DFT results

Am$_2$RbCl$_8$ [#12]
functional: r2SCAN+rVV10
magnetic moment: 1.00 μ_B/atom

Cu$_2$MoO$_7$Se [#14]
functional: r2SCAN+rVV10 shifted to the HSE06 gap
optical absorption edge at 1 μm⁻¹ (direct transitions only): 3.51 eV
calculated onset energy in excess of the band gap E$_g$: 0.05 eV
optical absorption edge at 10 μm⁻¹ (direct transitions only): 3.95 eV
α$_{direct}$ at λ = 589 nm: 0.00 per μm
ideal solar cell efficiency for a 0.5 μm thick absorber with direct absorption only: 1.2 %

Au$_6$Ca$_2$Ge [#164]
functional: r²SCAN
mean atoms-in-molecules (AIM) charge on Ca: 1.48 e
mean atoms-in-molecules (AIM) charge on Au: -0.56 e
mean atoms-in-molecules (AIM) charge on Ge: 0.41 e

Fr$_4$CmO$_4$ [#12]
functional: r2SCAN+rVV10
occupation number n_6d per Cm atom: 1.4
centre of the filled Cm 6d band with respect to the valence band maximum: -2.45 eV
occupation number n_5f per Cm atom: 6.9
centre of the filled Cm 5f band with respect to the valence band maximum: -1.77 eV
O 2p electron count per atom (filled states): 5.0
oxygen 2p band centre (filled states only, valence band top at zero): -1.88 eV

LiZnCl3 [Cmc21]
functional: r2SCAN+rVV10
m*$_e$ (∥ layers): 0.45 m0
conduction-band density-of-states effective mass: 0.48 m0
effective DOS N$_c$ (T = 300 K): 8.5e+18 cm⁻³
energy separation to the next conduction band: 0.74 eV
hole effective mass m$_h$*: 1.9 m0
effective hole mass in the layer plane: 3.9 m0

PtPd$_6$Ta$_2$ [#12]
functional: r²SCAN
5d-projected local density of states at the Fermi level per eV per tantalum atom: 0.81
4d-projected local density of states at the Fermi level per eV per palladium atom: 0.26
5d-projected local density of states at the Fermi level per eV per platinum atom: 0.27

La$_3$SbTe$_2$ [#164]
functional: r2SCAN+rVV10
free-carrier plasma frequency: 4.06 eV
root mean square (RMS) electron velocity on the Fermi surface: 6.39 ×10⁵ m/s
ρ·λ: 19.7 ×10⁻¹⁶ Ω m²
plasma frequency along the direction where it is lowest: 3.93 eV
largest intraband plasma frequency: 4.12 eV
resistivity scaling figure of merit ρλ for the best axis: 19.1 ×10⁻¹⁶ Ω m²

Np$_3$LaK$_4$S$_8$ [#166]
functional: r2SCAN+rVV10
calculated band gap: 0.65 eV

SrGaSn [P-6m2]
functional: r²SCAN
E$_{form}$: -0.57 eV atom⁻¹

CdRb$_2$I$_2$Cl$_2$ [#40]
functional: r2SCAN+rVV10 shifted to the HSE06 gap
long-wavelength limit of the optical refractive index n$_∞$: 1.77
electronic contribution to the dielectric constant: 3.14
RI at 589 nm: 1.81
Δn(λ → ∞): 0.071
birefringence at 589 nm: 0.085
Abbe number V$_d$: 27

In$_2$AgNaS$_4$ [#82]
functional: r2SCAN+rVV10 shifted to the HSE06 gap
refractive index at 589 nm (E ⊥ c): 2.45
n (E ∥ c, λ = 589 nm): 2.43

RbLiWS4 [P21/m]
functional: r²SCAN
r2SCAN band gap before spin-orbit correction: 1.82 eV

In$_2$Zn$_2$YLa [#164]
functional: r²SCAN
mean atomic volume: 24.3 Å³/atom

AlHf$_4$C$_2$Sb [#187]
functional: r²SCAN
remark: metallic, and in good metals electrons carry most of the heat
K/G: 1.62
longitudinal sound velocity v$_L$: 4.95 km/s
shear-wave speed c$_s$: 2.88 km/s
Debye-averaged speed of sound: 3.19 km/s
Θ$_D$: 370 K
minimum lattice thermal conductivity: 0.90 W/(m·K)

Bi$_2$GaBa [#123]
functional: r2SCAN+rVV10
width of the hyperbolic region: 0.00 eV
average interband ε₂ between 800 and 2500 nm: 40

MgGe$_2$VO$_6$ [#14]
functional: HSE
calculated band gap: 1.37 eV